compound  symmetry  case  functional  remark  result
orthorhombic KIO$_{2}$F$_{2}$  Pca2$_{1}$  iridium on the iodine site, 1 in 4  r2SCAN  -  net spin moment of the cell 2 μB
tetragonal MnGa$_{4}$Al  I4/mcm  neutral oxygen interstitial, 24-atom cell  PBEsol  doubtful  net spin moment of the cell 3.551 μB
tetragonal Ir$_{4}$CoAl$_{5}$  P4/mmm  (110)-oriented surface, 8.4 Å film  BEEF-vdW  -  net magnetic moment 0.0 μB/atom
hexagonal HfRh$_{6}$Ge$_{3}$P  P$\bar{6}$m2  neutral rhodium-site vacancy (11-fold site), 33-atom cell  r2SCAN  -  mean outward shift of the defect site's first shell of neighbours -0.090 Å; largest shift of a host atom 0.371 Å
Pd5Al6  C2/m  Zn substituting for Al (12-fold site), 1 in 30  HSE06  -  substitution energy 0.5 eV
orthorhombic BaCaZnS$_{3}$  Cmcm  cadmium on the zinc site, 1 in 6  PET-OMat-S (machine-learned potential)  -  substitution energy 0.6 eV
Ba2CaCr2O6  I4/mmm  -  r2SCAN+rVV10  -  largest spin moment on one atom 2.451 μB
hexagonal Sc$_{3}$Pd$_{2}$Zn$_{3}$  P$\bar{6}$2m  (10$\bar{1}$0)-oriented surface, 6.0 Å film  HISS+SOC  doubtful  density of states within about 0.2 eV of the Fermi level 0.686 states/eV per atom